DFT (PBEsol) predicts that multilayer Ti$_3$C$_2$ MXene (remark: doubtful) has a density of states within about 0.2 eV of the Fermi level of 0.286 states/eV per atom. DFT (PBEsol) predicts that cubic Cr$_3$Si in Fm$\bar{3}$m, #225 ((110)-plane biaxial strain: +2%) (remark: doubtful) has a density of 6.610 g/cm³, a mean distance to the nearest neighbour of 2.437 Å, a shortest distance from Cr to its first shell of neighbours of 2.435 Å, a longest distance from Cr to its first shell of neighbours of 2.501 Å and a strain normal to the (110) plane of -1.477 %. Experimentally, unstrained Cr3Si (Pm-3n) has a density of 6.45 g/cm³. rigid-ion Morse (force field) predicts that rhombohedral LiAlSn$_2$O$_6$ in R3, #146 (remark: without LO-TO splitting) has a highest zone-center phonon of 811 cm⁻¹. PBE+U predicts that hexagonal Gd$_3$RuRh in P6$_3$/m, #176 has a magnetic moment of 4.39 μB per atom. r2SCAN meta-GGA gives AuGaSeTe in P4mm a volume of 27.1 Å³ per atom. DFT-LDA gives hexagonal Mn$_3$Ni$_3$SbP$_2$ in P$\bar{6}$, #174 (in the unit cell of Mn$_3$Ni$_3$AsP$_2$) a magnetic moment of 0.78 μB per atom. DFT (PBE) predicts that tetragonal Ni$_2$HgSi in P4/mmm, #123 (under an applied pressure of 12 GPa) has a density of states within about 0.2 eV of the Fermi level of 0.335 states/eV per atom and a mean Fermi velocity of 6.421 10⁵ m/s. DFT (PBEsol) gives Cs2LiBiI6 in P4/mmm (remark: without LO-TO splitting) a highest zone-center phonon of 189 cm⁻¹.